First-principles data

With GGA-PBEsol, we obtain for TiCo5 (F-43m) (remark: doubtful; without LO-TO splitting) a top optical phonon of 428 cm-1.
With r²SCAN, we obtain for tetragonal LuCuSn$_2$ (P4/nmm) a density of 9.247 g/cm³, a mean distance to the nearest neighbour of 2.848 Å, a lattice constant a of 4.312 Å, a lattice constant c of 9.195 Å and a mean distance from the Cu site to its 12 nearest neighbours of 2.914 Å.